First-principles data

bare β-Mo2N(001), (dimethylamino)trimethylsilane adsorbed, simulation cell cross-section 1.44 nm²
functional: r2SCAN+rVV10
remark: r2SCAN+rVV10's magnetism here may be an artefact; the slab has a lower form
shortest nitrogen–molybdenum distance, from the molecule to the surface: 2.40 Å
largest Si-N bond stretch on adsorption: 4 %
net charge of the adsorbed molecule by Bader charge analysis: -0.07 e